First-principles data

Calculations on ScAgGe(10-10) surface (space group P-62m, No. 189) (slab thickness = 7.9 Å) with r2SCAN yield a vacuum work function of 3.72 eV.
Measurements on undoped LiBr (NaCl structure, Fm-3m) find a band gap of 7.95 eV. With PBEsol, we obtain for a neutral interstitial krypton atom in lithium bromide (LiBr) (space group F-43m, No. 216) (supercell size: 54 atoms) a computed widest DOS gap near the Fermi level EF of 3.983 eV and a computed E_LUMO − E_HOMO of 3.983 eV.